First-principles data

Calculations on monoclinic Cd₃Ga₃Sb₃SeS₂ (Cm, #8) with SCAN (remark: doubtful: it includes the strain energy of another functional's geometry) yield an E_mix (ref. CdGaSbSe and CdGaSbS, both R3m) of 0.062 meV per atom.
Calculations on monoclinic Cd₃Ga₃Sb₃Se₂S (Cm, #8) with SCAN (remark: doubtful: it includes the strain energy of another functional's geometry) yield an E_mix (ref. CdGaSbSe and CdGaSbS, both R3m) of 0.149 meV per atom.